crystal & space group & method & remark & maximum atomic magnetic moment μ_max [μB] & saturation magnetisation μ_0M_s [T] & magnitude of the spin polarization at the Fermi level [%] & energy gain of the FM state over the most stable alternative spin configuration [meV per magnetic atom] \\
\hline
Co3 V1 Y1 & #59 & DFT-r2SCAN & the magnetic order is undecided & 1.84 & 0.00 & 0.00 & -3 \\
C1 Er1 Fe1 & #131 & DFT-r2SCAN & 4f moments left out & 1.98 & 0.00 & 0.00 & -199 \\